Measurements on bulk PbSnS3 (orthorhombic, Pnma) find a band gap of 1.05 eV. At the HSE06 level, a (010)-oriented surface of suredaite (PbSnS3) (film thickness 7.8 Å) shows a theoretical direct gap E_g,dir of 3.128 eV.